Calculated properties

At the DFT-PBEsol level, rhombohedral MoRu (R$\bar{3}$m) shows a mass density of 11.39 g/cm3, an average nearest-neighbor distance ⟨d$_{NN}$⟩ of 2.728 angstrom, a length of lattice vector a of 2.728 angstrom, a lattice parameter c of 13.37 angstrom and an average distance from the Mo site to its 12 nearest neighbors of 2.729 angstrom.

According to DFT-PBE, orthorhombic HfZr$_{2}$NbO$_{8}$ (Amm2) has a mass density of 7.103 g/cm3, an average nearest-neighbor distance ⟨d$_{NN}$⟩ of 2.057 angstrom, a length of lattice vector a of 3.606 angstrom, a b-axis length of 7.203 angstrom, a lattice parameter c of 10.47 angstrom and an average distance from the Nb site to its 4 nearest neighbors of 2.036 angstrom.

According to DFT-PBEsol, tetragonal RuRhCo$_{2}$ (P4/mmm) has a mass density of 11.26 g/cm3, an average nearest-neighbor distance ⟨d$_{NN}$⟩ of 2.546 angstrom, a length of lattice vector a of 3.663 angstrom, a lattice parameter c of 3.537 angstrom and an average distance from the Co site to its 8 nearest neighbors of 2.546 angstrom.

According to DFT-PBEsol, monoclinic In$_{2}$AlAs$_{3}$ (Cc) has a mass density of 5.072 g/cm3, an average nearest-neighbor distance ⟨d$_{NN}$⟩ of 2.517 angstrom, a length of lattice vector a of 7.278 angstrom, a b-axis length of 12.62 angstrom, a lattice parameter c of 7.277 angstrom and a cell angle beta (conventional cell) of 109.4 deg.

At the DFT-PBEsol level, orthorhombic WRe$_{2}$ (Fmmm) shows a mass density of 20.50 g/cm3, an average nearest-neighbor distance ⟨d$_{NN}$⟩ of 2.685 angstrom, a length of lattice vector a of 3.109 angstrom, a b-axis length of 4.404 angstrom, a lattice parameter c of 13.16 angstrom and an average distance from the Re site to its 8 nearest neighbors of 2.691 angstrom.

According to DFT-PBEsol, galena (lead sulfide) has a mass density of 7.727 g/cm3, an average nearest-neighbor distance ⟨d$_{NN}$⟩ of 2.951 angstrom, a length of lattice vector a of 5.903 angstrom and an average distance from the S site to its 6 nearest neighbors of 2.951 angstrom. In experiments on it, the density is 7.6 g/cm³ (cubic, 298 K) and a = 5.935 Å (rock salt, 300 K).

At the DFT (LDA) level, rhombohedral NaGaF$_{4}$ (R$\bar{3}$m) shows a mass density of 4.410 g/cm3, an average nearest-neighbor distance ⟨d$_{NN}$⟩ of 2.020 angstrom, a length of lattice vector a of 3.579 angstrom, a lattice parameter c of 17.17 angstrom and an average distance from the Ga site to its 8 nearest neighbors of 2.052 angstrom.

According to DFT-PBEsol, rhombohedral SnPbS$_{2}$ (R$\bar{3}$m) has a mass density of 6.560 g/cm3, an average nearest-neighbor distance ⟨d$_{NN}$⟩ of 2.895 angstrom, a length of lattice vector a of 4.117 angstrom, a lattice parameter c of 20.18 angstrom and an average distance from the Pb site to its 6 nearest neighbors of 2.946 angstrom. Measurements on SnPbS2 (teallite, Pnma) find a density of 6.57 g/cm³ (calculated from X-ray cell).